Simulation summary

DFT (r2SCAN) predicts that a Zr2NbBi(110) slab (P4/mmm) (film 10.4 angstroms in thickness) has a calculated band-gap energy of 0.0 eV.
DFT (r2SCAN) gives VNbO4 (C2/m) a highest spin moment of any atom of 1.542 μ_B.
DFT (r2SCAN) predicts that neutral Li in an interstitial position in Ba2Zr3O8 (C2/m) (26-atom supercell) (remark: doubtful: the moment doesn't fit the electron count, so bands are partly filled on this k-mesh) has a calculated maximum gap around the Fermi energy of 4.217 eV and a calculated electronic gap between occupied and empty levels of 0.000 eV.
TASK gives Bi replacing Sb (next to 1 Au, 2 Pd and 1 Sb) in Pd3AuSb8 (R-3) (1-in-16 replacement) a density of states within about 0.4 eV of the Fermi energy of 0.311 states/eV per atom.
r2SCAN+rVV10 gives a neutral S monovacancy (site 4 of 7) in Nb3MoS7Se (R3m) (36-atom supercell) a density of states within about 0.4 eV of the Fermi energy of 0.493 states/eV per atom.
DFT (r2SCAN) gives a neutral La monovacancy (next to 4 Sb and 2 Se) in La2SbSe (P4/mmm) (32-atom supercell) (remark: doubtful) a density of states within about 0.4 eV of the Fermi energy of 0.361 states/eV per atom.
GFN1-xTB (tight binding) gives wurtzite InAs (P6_3mc) a bulk modulus B of 53 GPa. In experiments on InAs (zincblende, F-43m), the bulk modulus is 57.9 GPa.
DFT-PBEsol gives Ga replacing Co (site 1 of 2) in FeCo6Ge (P-6m2) (1-in-18 replacement) a lattice parameter a of 4.951 Å, a c of 4.044 Å, an average distance from the dopant site to its 12 nearest neighbors of 2.520 Å and a volumetric strain based on volume per atom of 1.231 %.